Calculated properties

compound  system  functional  remark  net areal density of Ir atoms added per cycle at 100 °C [atoms/nm²]  net areal density of Ir atoms added per cycle at 200 °C [atoms/nm²]  net areal density of Ir atoms added per cycle at 300 °C [atoms/nm²]  net areal density of Ir atoms added per cycle at 400 °C [atoms/nm²]
thermal Ir ALD on Ir(100) with [Ir(hfac)(CO)2] as precursor and SiH4 as co-reactant  doses: 10 Pa for 2 s then 100 Pa for 10 s, with 5 s purges, hfac: hexafluoroacetylacetonate  a mean-field microkinetic model on r2SCAN+rVV10//rev-vdW-DF2 (worse than guessing on published processes)  this model missed its lab check; the model has no sink for the precursor's carbon, so any that stays limits growth; no growth of Ir, with solid Si favoured; that may be false, as this functional puts deposition too far uphill  0.00  0.00  0.00  0.00